Calculated properties

formula	case	method	remark	result
MFM capacitor at V = 0 (film: Pca21 Hf₀.₅Zr₀.₅O₂ (001), both electrodes: W (110))	8 cation planes thick, ordered alloy, bcc W strained to fit the film, abrupt single-domain model, polarization counted from cubic fluorite, with Mo in place of the metal of the electrode's first plane at its top interface, polarized toward the top interface	r2SCAN+rVV10	not checked against measurements	out-of-plane zero-field polarization of the structure in the film's middle (counted from cubic fluorite) 55.0 μC/cm²; electric displacement field in the film's middle 55.2 μC/cm²; out-of-plane strain in the film's middle (relative to the bulk at the same in-plane lattice) -0.2 %; mean out-of-plane polar cation-anion offset in the bulk 0.29 Å
Si–N bond-breaking reaction of Si(NHSiH₃)(OH)₂-NHSiH₃ (a cluster representing silicon nitride) with HF and HCl in water	3 further explicit waters, etchant at 1 mol/L, its parts already together, associative path	r2SCAN-D4/SMD//B3LYP-D4	this method missed its lab check; ωB97M-V's Si-N barriers are far below those from measured etch rates	Gibbs energy barrier at 25 °C (largest rise from the reactants or any minimum reached first) 25.1 kJ/mol; log10 of the Eyring rate per bond in s⁻¹ (25 °C, 1 mol/L of preassociated etchant) 8.4
amorphous oxide of In and Ga in the atomic ratio 1:2	O atom (neighbours Ga at 1.80 Å (which has 3 O), Ga at 1.85 Å (4 O), In at 2.25 Å (5 O); 5.47 Å from the defect) at an O vacancy holding one H (charge 0; as H on metal; the missing O was bonded to 2 In and 2 Ga; nearest metals Ga at 1.7 Å, Ga at 2.3 Å, In at 2.4 Å, In at 2.6 Å and Ga at 3.6 Å)	LAK on r2SCAN geometries	not checked against measurements; a learned potential made the glass; it may ionize in a larger cell; this form is never the stable one in HSE06	isotropic ¹⁷O hyperfine coupling -137 MHz; principal ¹⁷O hyperfine value (smallest in size) -121 MHz; principal ¹⁷O hyperfine value (middle in size) -121 MHz; principal ¹⁷O hyperfine value (largest in size) -169 MHz
Ta(110) (clean surface)	surface Ta atom (bonded to 10 Ta, and to 2 C of the adsorbate; 0.1 Å above the adsorbate-free surface's top heavy atom) beside intact adsorbed HfCp(NMe2)3, coverage 0.81 per nm²	PBEsol ΔSCF on r2SCAN+rVV10 geometries	its lab check passed, but had no case like this; partly dissociated, with a bond stretched by over 18%	core-level Ta 4f7/2 binding energy (from the Fermi level, calibrated to one measured line) 22.19 eV; core-level Ta 4f7/2 binding-energy shift (relative to the substrate's own line) 0.62 eV
nitrogen vacancy with an added fluorine atom near the interface of Si₃N₄ deposited on the polar faces of GaN	1.4 Å into the amorphous Si3N4 from interface 2, the N face, (000-1), of GaN against Si3N4	r²SCAN	one site in one model; not checked against measurements	binding energy (positive if bound) relative to a free F atom (charge 0 before and after) 6.00 eV; binding energy (positive if bound) relative to a free F atom (Fermi level at the VBM of GaN) 5.89 eV; binding energy (positive if bound) relative to a free F atom (Fermi level at mid-gap of GaN) 4.71 eV; binding energy (positive if bound) relative to a free F atom (Fermi level at the CBM of GaN) 5.27 eV
fluorinated bixbyite Y2O3(111), with 3.1 bridging F per nm²	C atom (in C5H7O2; bonded to O and 2 C; one of 2 alike) of reacted acetylacetone (enol) (split into C5H7O2 (on Y) and H (on O)), coverage 0.52 per nm²	r2SCAN on r2SCAN+rVV10 geometries	other products may be lower; less sure, as electrons probably drifted into a level that the hole pulls down	Bader charge of C (with the core hole, counting its charge) -0.33 e; adsorbate's gain of Bader electrons with the core hole (which overstates the charge transfer) 0.21
tetragonal tin monoxide	Rh-for-Sn substitution	HSE06	an unsure finite-size correction; less sure for a partly filled d or f shell; this method missed its lab check	transition level above valence band (0/-1) 0.08 eV; transition level below conduction band (0/-1) 0.25 eV
interstitial Si near the interface of Si4O5N2 on Si(001)	1.6 Å into the Si from interface 1, bonded to 1 N + 1 O + 1 Si at charge +2, bonded to 2 Si at charge -1	HSE06	one site in one model; one charge is only metastable; the defect moves or rebonds away from this site; its depth differs with its charge; this method missed its lab check; includes rebonding	vertical level above valence band of Si (charge -1 to 0) 1.01 eV; relaxation energy after the vertical transition (charge -1 to 0) 1.07 eV; mass-weighted displacement ΔQ between the charge states (0/-1) 18.4 amu^½ Å